Computed values

RS-DDH gives Al2ScN3 (space group I-4m2, No. 119) (-0.75% uniaxial strain parallel to [100]) a theoretical bandgap of 3.86 eV. DFT-PBEsol gives ordered Cd0.4Zn0.6Se0.6Te0.4 (space group R3m, No. 160) ((11-20)-plane biaxial strain: -1%) a volume per atom of 26.5 Å3/atom.